{"compound": "orthorhombic (Pca2_1) Hf0.5Zr0.5O2(001) ferroelectric capacitor with Ir(110) electrodes at zero bias", "system": "8 cation planes thick, ordered alloy, fcc Ir strained to fit the film, abrupt single-domain model, polarization counted from cubic fluorite, at the interface that the polarization points toward", "method": "r²SCAN+rVV10", "remark": "not checked against measurements", "number of contacts per unit area between film Hf and electrode Ir atoms [per nm²]": 11.4, "shortest Hf(film)–Ir(electrode) distance [Å]": 2.65, "average Hf(film)–Ir(electrode) contact distance [Å]": 3.07}